Calculated properties

Crystal, Symmetry, Case, expt., Functional, Calculated bandgap [eV]
zinc oxide, F-43m, -2.4% uniaxial deformation along [001], "unstrained ZnO (zinc blende, F-43m): band gap 3.27 eV", QSGW, 3.79
Bi2SeO6, Ccce, -, -, GW (G₀W₀@HSE06), 3.93
tetragonal strontium carbide, -, -, -, LDA, 1.54
Sr2La4Pd3Pt3, I4/mmm, -, -, HSEsol, 0.00